Calculated properties

- the reaction CH3CH2OH* + I* → CH3CH2O* + HI* on Mo(110): rev-vdW-DF2 (remark: not checked against measurements) reaction energy for separately adsorbed reactants and products 0.84 eV
- Ru (0001), bare, reaction C3H7O* → C3H6 + O* + H* at a full inhibitor layer of isopropanol (bound by iPrOH → C3H7O* + ½ H2; 3.8 per nm²), simulation cell cross-section 1.57 nm²: RPBE//r²SCAN+rVV10 (remark: r2SCAN+rVV10 missed its lab check on layers' densities and losses; other bonds change too; the products may lie far above their lowest places) reaction energy with products adsorbed -0.44 eV